Simulation summary

compound  case  method  remark  a_iso(²⁷Al) [MHz]  axial hyperfine coupling constant b of ²⁷Al with A∥ = a + 2b [MHz]
sapphire (Al₂O₃)  Feᵢ, charge +1, spin 3/2, about Ci symmetry, nucleus: Al with 6 O at 1.84 to 2.03 Å and 1 Fe at 2.19 Å, 2.19 Å from the atom with the most spin, mean of 2 alike  HSE06  the isotropic part lacks core polarization  -22.6  0.84
anatase TiO₂  Al_Ti, charge +1, spin 1, about Cs symmetry, nucleus: Al with 6 O at 1.87 to 2.06 Å, part of the defect, 1.98 Å from the atom with the most spin  HSE06  a lower, rearranged state exists; the isotropic part lacks core polarization  -15.5  -0.54
wurtzite AlN  O_N, charge 0, spin 1/2, about Cs symmetry, nucleus: Al with 3 N at 1.86 to 1.87 Å and 1 O at 1.87 Å, 3.2 Å from the atom with the most spin  DD-PBE0 on HSE06 geometries  this charge is never the stable one; the isotropic part lacks core polarization  17.9  1.56
monoclinic Ga₂O₃  Oᵢ-Al_Ga pair, charge -1, spin 1/2, on the Ga site with 6 O at a mean 2.00 Å, about C1 symmetry, nucleus: Al with 6 O at 1.81 to 2.02 Å, part of the defect, 3.47 Å from the atom with the most spin  PBEsol on HSE06 geometries  this charge is never the stable one; the isotropic part lacks core polarization  -2.45  1.06